First-principles data

Within r2SCAN+rVV10, a freestanding (211)-oriented antipolar Pbca ZrO2 thin film with a thickness of 5 cation layers (O exchanged for NH on both surfaces at 4 per 91 Å² each, indexed to lattice parameters 10.1, 5.3 and 5.1 Å) (remark: not checked against measurements) is found to have an average metal–nitrogen bond distance for surface N bonded to 4 cations of 2.13 angstrom, a mean Bader charge of 4-coordinate nitrogen at the surface of -1.67 e, an average M–NH bond length for surface NH coordinated to 3 cations of 2.28 angstrom, an average q_Bader of surface NH bound to 3 cations of -1.22 e, an average M–NH2 bond length for surface NH2 coordinated to 2 cations of 2.33 angstrom and an average q_Bader of surface NH2 bound to 2 cations of -0.65 e.